## C6H12N6O10Zn (P-1)
r2SCAN+rVV10 results
bulk over shear modulus: 1.90
longitudinal sound speed: 4.56 km/s
transverse sound speed: 2.53 km/s
mean sound speed: 2.82 km/s
Debye temperature: 403 K
minimum lattice thermal conductivity: 1.2 W/(m K)

## CuMgO₇P₂ (P-1)
r2SCAN meta-GGA results
bulk over shear modulus: 1.94
longitudinal sound speed: 7.49 km/s
transverse sound speed: 4.15 km/s
mean sound speed: 4.62 km/s
Debye temperature: 624 K
minimum lattice thermal conductivity: 1.8 W/(m K)

## Cu₂GeS₃ (Fdd2)
r2SCAN meta-GGA results
bulk over shear modulus: 2.24
longitudinal sound speed: 5.41 km/s
transverse sound speed: 2.86 km/s
mean sound speed: 3.20 km/s
Debye temperature: 361 K
minimum lattice thermal conductivity: 0.89 W/(m K)
experimental value: Cu2GeS3 (Cc): Debye temperature = 254 K (300 K); Cu2GeS3 (high-temperature cubic, F-43m): longitudinal speed of sound = 5.66 km/s (polycrystal, ultrasonic)

## TiIr3Zn2 (Cmmm)
r2SCAN meta-GGA results
remark: metallic, and in good metals electrons carry most of the heat
bulk over shear modulus: 2.21
longitudinal sound speed: 5.07 km/s
transverse sound speed: 2.69 km/s
mean sound speed: 3.01 km/s
Debye temperature: 373 K
minimum lattice thermal conductivity: 1.0 W/(m K)

## BInIr₃ (R-3m)
r2SCAN meta-GGA results
remark: metallic, and in good metals electrons carry most of the heat
bulk over shear modulus: 2.41
longitudinal sound speed: 4.62 km/s
transverse sound speed: 2.39 km/s
mean sound speed: 2.67 km/s
Debye temperature: 327 K
minimum lattice thermal conductivity: 0.88 W/(m K)

## FeK₂O₇P₂ (P-42₁m)
r2SCAN+U results
bulk over shear modulus: 2.04
longitudinal sound speed: 5.48 km/s
transverse sound speed: 2.98 km/s
mean sound speed: 3.32 km/s
Debye temperature: 400 K
minimum lattice thermal conductivity: 1.0 W/(m K)

## BaIn₂SnZn (Imm2)
r2SCAN meta-GGA results
remark: metallic, and in good metals electrons carry most of the heat
bulk over shear modulus: 2.01
longitudinal sound speed: 3.36 km/s
transverse sound speed: 1.84 km/s
mean sound speed: 2.05 km/s
Debye temperature: 202 K
minimum lattice thermal conductivity: 0.43 W/(m K)

## AlCScZr₂ (P4/mmm)
r2SCAN meta-GGA results
remark: metallic, and in good metals electrons carry most of the heat
bulk over shear modulus: 1.36
longitudinal sound speed: 7.32 km/s
transverse sound speed: 4.46 km/s
mean sound speed: 4.93 km/s
Debye temperature: 557 K
minimum lattice thermal conductivity: 1.3 W/(m K)

## Y2MnGe2 (C2/m)
r2SCAN meta-GGA results
remark: metallic, and in good metals electrons carry most of the heat
bulk over shear modulus: 1.33
longitudinal sound speed: 5.30 km/s
transverse sound speed: 3.25 km/s
mean sound speed: 3.58 km/s
Debye temperature: 386 K
minimum lattice thermal conductivity: 0.86 W/(m K)

## Sr2MgPd3Sb4 (P-4m2)
r2SCAN meta-GGA results
remark: metallic, and in good metals electrons carry most of the heat
bulk over shear modulus: 3.29
longitudinal sound speed: 3.82 km/s
transverse sound speed: 1.78 km/s
mean sound speed: 2.00 km/s
Debye temperature: 206 K
minimum lattice thermal conductivity: 0.49 W/(m K)

## Mn₂O₆Pd (C2/m)
r2SCAN+U+rVV10 results
bulk over shear modulus: 1.58
longitudinal sound speed: 5.26 km/s
transverse sound speed: 3.08 km/s
mean sound speed: 3.42 km/s
Debye temperature: 460 K
minimum lattice thermal conductivity: 1.3 W/(m K)

## Y2Ag3ZnAl4 (P-4m2)
r2SCAN meta-GGA results
remark: metallic, and in good metals electrons carry most of the heat
bulk over shear modulus: 2.41
longitudinal sound speed: 4.93 km/s
transverse sound speed: 2.55 km/s
mean sound speed: 2.85 km/s
Debye temperature: 315 K
minimum lattice thermal conductivity: 0.77 W/(m K)

## AlAs₂NaO₇ (P2₁/c)
r2SCAN meta-GGA results
bulk over shear modulus: 1.85
longitudinal sound speed: 6.32 km/s
transverse sound speed: 3.54 km/s
mean sound speed: 3.94 km/s
Debye temperature: 518 K
minimum lattice thermal conductivity: 1.5 W/(m K)

## delta-CaO₃Te
r2SCAN+rVV10 results
bulk over shear modulus: 1.84
longitudinal sound speed: 3.51 km/s
transverse sound speed: 1.97 km/s
mean sound speed: 2.19 km/s
Debye temperature: 255 K
minimum lattice thermal conductivity: 0.63 W/(m K)

## wurtzite-stannite Cu₂GeMnS₄
r2SCAN meta-GGA results
bulk over shear modulus: 2.61
longitudinal sound speed: 5.28 km/s
transverse sound speed: 2.66 km/s
mean sound speed: 2.98 km/s
Debye temperature: 333 K
minimum lattice thermal conductivity: 0.83 W/(m K)

## In₇Pd₂Sc (I4/mmm)
r2SCAN meta-GGA results
remark: metallic, and in good metals electrons carry most of the heat
bulk over shear modulus: 2.36
longitudinal sound speed: 3.92 km/s
transverse sound speed: 2.04 km/s
mean sound speed: 2.28 km/s
Debye temperature: 242 K
minimum lattice thermal conductivity: 0.56 W/(m K)